1. K2MoO3S (C2/m): r²SCAN+rVV10 magnetic moment 0.00 μB per atom
2. double perovskite Ca2O6SbSc: G0W0 with spin-orbit coupling calculated band gap 6.69 eV
3. As2CsHg3 (P-3m1): r²SCAN calculated band gap 0.00 eV
4. Zr2ONCl2 (R3m): r²SCAN+rVV10 formation energy -2.49 eV per atom
5. K2InTaSe4 (I-42m): the Bethe-Salpeter equation (on r²SCAN's bands) binding energy of the lowest singlet exciton by the Bethe-Salpeter equation 0.489 eV, height of the lowest singlet exciton above the lowest triplet 70.0 meV
6. thorium hexaboride (Pm-3m): r²SCAN phonon-limited resistivity at 300 K along the best direction in r2SCAN 6.67 μΩ cm
7. Li2SiO3 (Cmc21): DD-r²SCANH excess of the least direct gap over the band gap by DD-r2SCANH 0.35 eV
8. Ni2GeO4 (Fd-3m): r²SCAN+U calculated band gap 2.82 eV
9. ferroelectric lithium tantalate (R3c): r²SCAN, of the electrons alone, at long wavelengths refractive index 2.151, birefringence 0.009; vs lab value: refractive index 2.18 (single crystal, at 633 nm, listed as n0), size of the birefringence 0.002 (stoichiometric, negative sign)
10. Cl6CuGeHo (R3): r²SCAN largest coupling of a longitudinal thickness vibration 36.9 %, largest longitudinal piezoelectric strain coefficient 62.9 pC/N, largest longitudinal piezoelectric stress coefficient 1.01 C/m², largest transverse coefficient e31,f of a clamped film 0.39 C/m², largest longitudinal piezoelectric voltage coefficient 405.5 mV m/N, largest harvesting figure e31,f²/ε 1.2 GPa
11. antimony triiodide (R-3): HSE06+D3 formation energy -0.33 eV per atom; vs lab value: formation enthalpy -24 kcal/mol, or -0.26 eV/atom (298 K)
12. KS2Zr (R-3m): r²SCAN+rVV10 least plasma energy over polarisations 1.11 eV, share of sunlight that a flat surface absorbs 62 %, plasmonic quality −ε1/ε2 at 633 nm 0.00, reflectance at 633 nm 8 %
13. Li2TiN2 (P-3m1): r²SCAN electronic permittivity 8.82, lowest optical vibration at Γ 112 cm⁻¹, highest vibration at Γ, with the longitudinal shift 742 cm⁻¹
14. BiCaK (P4/nmm), temperature: 300: Boltzmann equation in PET-MAD, on a structure that the potential relaxed and DFT didn't share of the lattice thermal conductivity that is tunnelling between modes at 300 K by the Boltzmann equation in a learned potential 3 %, share of the heat-carrying phonons' scattering that is by four-phonon collisions at 300 K by the Boltzmann equation in a learned potential 11 %, free path beyond which half of the heat is carried at 300 K by the Boltzmann equation in a learned potential 16.2 nm
15. Cs2SrHfO4 (Pc): r²SCAN volume 24.5 Å³ per atom
16. scandium oxychloride (Pmmn), temperature: 600, doping: 21: scattering in proportion to the density of states in r²SCAN with spin-orbit coupling Seebeck coefficient with 10²¹ electrons per cm³ at 600 K, with scattering in proportion to the density of states -106 μV/K, Seebeck coefficient with 10²¹ holes per cm³ at 600 K, with scattering in proportion to the density of states 125 μV/K
17. ThW2Al20 (Fd-3m): r²SCAN volume 16.8 Å³ per atom
18. Ba2GeC3H2 (R-3m): r²SCAN resistivity at 300 K of a square wire 8 nm wide in r2SCAN 47.3 μΩ cm
19. fluoroperovskite cesium calcium fluoride: r²SCAN volume 18.4 Å³ per atom
20. Na5Sb4Sn (Cmmm): r²SCAN+rVV10 density 4.73 g/cm³, cohesive energy 2.40 eV/atom, states at Fermi level 0.328 per eV per atom
21. lithium scandate (I4_1/amd): HSE calculated least direct gap 5.79 eV
22. ThSi2As4 (Cccm), temperature: 300, grain: 50: Boltzmann equation in PET-MAD, on a structure that the potential relaxed and DFT didn't mean lattice thermal conductivity at 300 K by the Boltzmann equation in a learned potential 5.84 W/(m K), lattice thermal conductivity in its best direction at 300 K by the Boltzmann equation in a learned potential 5.95 W/(m K), lattice thermal conductivity in its worst direction at 300 K by the Boltzmann equation in a learned potential 5.67 W/(m K), ratio of the best direction's lattice thermal conductivity to the worst's at 300 K by the Boltzmann equation in a learned potential 1.05, mean lattice thermal conductivity with one isotope of each element at 300 K by the Boltzmann equation in a learned potential 5.86 W/(m K), mean width of the phonons, as a share of their frequency, at 300 K by the Boltzmann equation in a learned potential 0.8 %
23. Cl4LiY (P4/nbm): r²SCAN+D4 density 2.98 g/cm³, energy above competing phases 27 meV/atom
24. CdLi2NaTl2 (P4/mmm): r²SCAN phonon-limited resistivity at 300 K along the best direction in r2SCAN 15.20 μΩ cm
25. Ca2CuZn (Pmma): r²SCAN+rVV10 density 3.55 g/cm³, energy above competing phases 7 meV/atom, cohesive energy 2.72 eV/atom, states at Fermi level 0.62 per eV per atom
26. Te2Zr3 (I4/mmm): r²SCAN formation energy -0.84 eV per atom
27. HgLi4P2 (Pmn2_1): the Wannier-Mott model (on r²SCAN's masses and permittivity) binding energy of the exciton by the Wannier-Mott model 0.012 eV, radius of the exciton by the Wannier-Mott model 57.0 Å
28. Cs7AuC58 (P2/m): GGA-PBEsol formation energy -0.05 eV per atom
29. tetragonal germanium disulfide (I-42d): DD-r²SCANH with spin-orbit coupling excess of the least direct gap over the band gap by DD-r2SCANH 0.33 eV
30. zinc squarate (C2/m): HSE06, on the structure from r²SCAN electronic permittivity in HSE06 3.48
31. RbSn2(PO4)3 (R-3): r²SCAN, quasi-harmonic to first order thermal expansion along c at 300 K by r2SCAN 2.1 10⁻⁶/K
32. BiCuO2 (R-3m): HSE calculated band gap 1.72 eV